First-principles data

Task: estimate the ωB97M-V//r²SCAN+rVV10 result for the reaction SiH3* → SiH3(g) (desorption of a radical) at a surface Si atom at a step's edge on otherwise H-passivated 4H-SiC(000-1) surface with bilayer-high steps (neighbouring Si atom carrying H, lateral cell area 2.62 nm²) (remark: not checked against measurements).
Answer: desorption energy 3.42 eV

Task: estimate the RPBE//r²SCAN+rVV10 result for the reaction H* → H(g) (desorption of a radical) at a surface Ga atom on otherwise clean GaAs(001)-c(4×4)α (a neighbouring As bears nothing, the dimer is the middle one of its block, 1.28 nm² cell) (remark: not checked against measurements).
Answer: desorption energy 2.05 eV